formula; space group; theory; heat of formation [eV atom⁻¹]
HfTiTe4 (hafnium titanium telluride); No. 44; DFT-PBEsol; -0.54
GaAlB2AsP3; No. 6; PET-OMat-S (machine-learned potential); -0.17